With PBE, we obtain for Sr₂HfPbO₆ (strontium hafnium lead oxide) (P4/m) a computed energy band gap of 1.29 eV.

With PBEsol, we obtain for Sr₂Ir₂O₅ (strontium iridium oxide) (P4/mmm) a formation energy from the elements of -1.53 eV atom⁻¹.

With PBEsol, we obtain for MgNiFe₄O₈ (magnesium nickel iron oxide) (F-43m) a volume per atom of 9.3 Å3/atom.

With PBE, we obtain for K₂TaBiS₆ (potassium tantalum bismuth sulfide) (P4/mmm) (with the lattice vectors of K₂TaNbS₆) (remark: doubtful) a DOS within ~0.2 eV of E_F of 0.441 states/eV per atom.